With HSE06+D3(BJ), we obtain for InGaSe2I2 in Cm (-0.75% biaxial strain in the (010) plane) a lowest optical phonon at the zone centre (negative if imaginary) of 32.67 cm⁻¹.
Calculations on Ag2CuSn in Amm2 with PBEsol yield a lowest optical phonon at the zone centre (negative if imaginary) of -34.36 cm⁻¹.
With PBEsol, we obtain for PbO₂ in C2/m (uniaxial strain ∥ [010]: +3%, transverse dimensions constant) a lowest optical phonon at the zone centre (negative if imaginary) of 71.46 cm⁻¹.
With LDA, we obtain for InAlGa₂Sb₄ in Amm2 a lowest optical phonon at the zone centre (negative if imaginary) of 31.31 cm⁻¹.
Calculations on VRh in Cmmm (+1.6% strain applied along the [001] axis) with PBEsol yield a lowest optical phonon at the zone centre (negative if imaginary) of 139.6 cm⁻¹.
With r²SCAN+D3(BJ), we obtain for Ga₄Te₃Se in Pm (shear strain of +4.5% between the [100] and [010] directions) a lowest optical phonon at the zone centre (negative if imaginary) of 49.02 cm⁻¹.
With HSE06, we obtain for Sr2AlAsO6 in Fm-3m a lowest optical phonon at the zone centre (negative if imaginary) of 135.9 cm⁻¹.
Calculations on CoB in Pnma (+1.6% biaxial strain in the (001) plane) with r2SCAN yield a lowest optical phonon at the zone centre (negative if imaginary) of 185.6 cm⁻¹.
With PBEsol, we obtain for Mo₅W in C2/m a lowest optical phonon at the zone centre (negative if imaginary) of 132.6 cm⁻¹.
With PBEsol, we obtain for Ag₂B in Pnnm a lowest optical phonon at the zone centre (negative if imaginary) of -96.70 cm⁻¹.
Calculations on MgScZnNi in F-43m with r2SCAN yield a lowest optical phonon at the zone centre (negative if imaginary) of 100.0 cm⁻¹, an electron-phonon coupling constant λ of 0.371 and an electrons' mean free path at 300 K of 6.522 nm.
Calculations on Pt₂Co₄AlGa₅ in I4/mmm with r2SCAN yield a lowest optical phonon at the zone centre (negative if imaginary) of -54.88 cm⁻¹.
With SevenNet-l3i5 (machine-learned potential), we obtain for kesterite Cu₂ZnGeTe₄ (-1% strain applied along the [100] axis) a lowest optical phonon at the zone centre (negative if imaginary) of 50.86 cm⁻¹.
Calculations on In₂Al₂N₃As in Cmm2 (at a pressure of 1.5 GPa) with PBEsol yield a lowest optical phonon at the zone centre (negative if imaginary) of 85.72 cm⁻¹.
With r2SCAN, we obtain for MgZnHg₂SeTe₃ in Pmm2 a lowest optical phonon at the zone centre (negative if imaginary) of 22.79 cm⁻¹.
With PBEsol, we obtain for CuSn2 in Pnnm (on the lattice of AuSn2) a lowest optical phonon at the zone centre (negative if imaginary) of 43.78 cm⁻¹.